DFT results

- RaMgPH in P3m1, +0.5% biaxial strain in the (0001) plane: r2SCAN static dielectric constant κ 14.3
- K2LiInCl6 in P-3m1: r2SCAN static dielectric constant κ 13.9
- Al6P2AsSb3 in P3m1: r2SCAN+D3(BJ) (remark: doubtful) static dielectric constant κ 10.8
- BeZn2CdSeTe3 in Pm, at 4 GPa: PBEsol (remark: doubtful) static dielectric constant κ 10.3
- SrLaPTe in R3m: r2SCAN static dielectric constant κ 17.4
- Mg2Sb3As in C2: PBEsol (remark: doubtful) static dielectric constant κ 22.7
- CaCdAsH in P6_3mc, +1.5% uniaxial strain along [11-20]: PBEsol (remark: doubtful) static dielectric constant κ 17.0
- SrLa2Se2F4 in I4/mmm: PBEsol (remark: doubtful) static dielectric constant κ 14.8
- ordered AuGaSe1.5S0.5 in Cm: r2SCAN static dielectric constant κ 9.5
- Cs2MgI2Cl2 in I4/mmm, -2.25% uniaxial strain along [100]: LDA static dielectric constant κ 7.6
- Rb2NaTcO4 in I-4: PBEsol (remark: doubtful) static dielectric constant κ 9.2
- K4HClBr2 in P2/m, +0.75% biaxial strain in the (001) plane: PBEsol static dielectric constant κ 7.3
- LiBS2 (lithium metathioborate) in I-42d: PBEsol static dielectric constant κ 8.0
- ordered CdS0.2Te0.8 in I-4: r2SCAN (remark: doubtful) static dielectric constant κ 10.7
- scheelite strontium tungstate in I4_1/a, -1.6% uniaxial strain along [110]: PBEsol static dielectric constant κ 9.5; vs lab value: unstrained SrWO4 (I41/a): static permittivity 7.9 (ceramic, microwave frequency)
- YCuSe2 in Pnma: PBEsol (remark: doubtful) static dielectric constant κ 17.0